Q: What does an optimally tuned hybrid (PBE-based, with a spin-orbit correction) give for PbAl2S4 [Cccm]?
A: The computed excess of the least direct gap over the band gap, by the optimally tuned hybrid is 0.02 eV.

Task: estimate the an optimally tuned hybrid (PBE-based, with a spin-orbit correction) result for orthorhombic Sc2Mo3O12.
Answer: computed excess of the least direct gap over the band gap, by the optimally tuned hybrid 0.10 eV